DFT results

We ran DFT-HSE06 on an O vacancy with added H and F near the a-SiO<sub>2</sub>/a-InGaZnO<sub>4</sub> interface (2.2 Å deep in a-InGaZnO<sub>4</sub>, measured from interface 1) (remark: one site in one model; shallow levels aren't counted) and found that its lowest-formation-energy charge state across the whole amorphous InGaZnO<sub>4</sub> band gap is 2 e. When Ga replacing Al near the interface of an amorphous Al<sub>2</sub>O<sub>3</sub> layer on amorphous InGaZnO<sub>4</sub> (2.0 Å from interface 2 in a-Al<sub>2</sub>O<sub>3</sub>, coordinated by 4 O) is calculated with HISS (remark: one site in one model; shallow levels aren't counted), the lowest-formation-energy charge state across the whole amorphous InGaZnO<sub>4</sub> band gap is 0.00 e.